crystal & system & functional & distance between the Cu-Cu neighbours that the load stretches most (at 0% strain) [Å] & largest void radius at 0% strain (measured to the nearest nucleus) [Å] \\
\hline
fcc Cu Σ5(210)[001] symmetric tilt grain boundary with substitutional Pb & boundary decorated with one Pb atom per 0.14 nm², elongated along its normal at 0 K with the cross-section held fixed, bicrystal cell of 30 sites, smallest width 3.6 Å, interboundary distance 12 Å, strain computed from the undecorated bicrystal's length & r²SCAN & 2.51 & 2.2 \\